DFT results

Y2CI2 [#164] | r2SCAN+D3(BJ) | shear modulus (Hill average) 21.76 GPa | Young's modulus (Hill average) 54.62 GPa | elastic constant C11 120.8 GPa | elastic constant C12 33.21 GPa | elastic constant C13 8.43 GPa
In2PAs [#166] | PET-OMat-S+D3(BJ) (machine-learned potential) | shear modulus (Hill average) 26.14 GPa | Young's modulus (Hill average) 67.38 GPa | elastic constant C11 88.99 GPa | elastic constant C12 35.37 GPa | elastic constant C13 28.62 GPa | elastic constant C33 117.1 GPa